DFT results

| Compound | Symmetry | Case | Functional | Remark | Work function [eV] |
|---|---|---|---|---|---|
| CoNi3Si4 | Pmc21 | (010) surface, 11.3 Å film | BLYP | - | 3.76 |
| MgY8S4 | I4/m | (101) surface, 7.3 Å film | DFT (r2SCAN) | - | 3.08 |
| Rb$_{2}$RhF$_{6}$(11$\bar{2}$0) slab | P$\bar{3}$m1 | film 8.8 angstroms in thickness | WC | - | 5.75 |
| PtIn$_{5}$(110) slab | I4/mcm | film 3.5 angstroms in thickness | DFT-PBEsol | - | 4.03 |
| NbPdGa(110) slab | I4mm | film 6.1 angstroms in thickness | DFT (r2SCAN) | - | 4.28 |
| Ni2Ag2In5Bi | P3m1 | (11-20) surface, 6.8 Å film | r²SCAN+rVV10 | - | 4.27 |
| In2Se | - | (001) film, about 9 Å thick, with Li for the outermost In | WC | - | 2.43 |
| Ti$_{2}$Ni$_{3}$Cu$_{3}$(10$\bar{1}$0) slab | R32 | film 7.8 angstroms in thickness | hybrid DFT (HSE06) | - | 4.26 |
| NbCoTe$_{2}$ | P3m1 | 2D slab, 3 ML | rVV10 | doubtful | 4.89 |
| Li$_{2}$CdGe(110) slab | Fm$\bar{3}$m | film 6.7 angstroms in thickness | DFT-PBEsol | - | 3.97 |
| YHf$_{5}$N$_{6}$(010) slab | C2/m | film 4.8 angstroms in thickness | DFT-PBEsol | - | 3.71 |
| VCr(010) slab | Cmmm | film 4.1 angstroms in thickness | DFT-PBEsol | - | 4.87 |